Boltzmann equation in r2SCAN run on La3ScO6 (lanthanum scandium oxide) (space group Ia-3, no. 206), temperature: 300, grain: 20 finished: orientation-averaged phonon thermal conductivity at room temperature from r²SCAN Boltzmann transport calculations = 2.62 W/mK, lowest directional κL at room temperature (r2SCAN, phonon BTE) = 2.62 W/mK, κph anisotropy ratio (max/min, 300 K, r2SCAN-BTE) = 1.00, average phonon linewidth-to-frequency ratio at room temperature from the Boltzmann transport equation with r2SCAN = 4.75 %, wave-like tunneling fraction of the lattice thermal conductivity at room temperature from the Boltzmann transport equation with r2SCAN = 22.27 %, average lattice thermal conductivity at room temperature for a grain size of 20 nm (r2SCAN) = 1.45 W/mK